DFT results

Within DFT-HSE06, a substitutional tin dopant adjacent to the vacancy in Si (charge +1, spin 1/2, about C2h symmetry, nucleus: Si with 4 Si at 2.36 to 2.39 Å, 3.92 Å from the atom with the most spin, mean of 2 alike) (remark: sensitive to the k-mesh) is found to have a ∫(ρ↑ − ρ↓) dV over the atom's Voronoi cell of 0.014 electrons, a net s-electron spin within the atom's projector augmented-wave sphere of 0.001 electrons and a p-orbital spin population in the atom's PAW sphere of 0.006 electrons.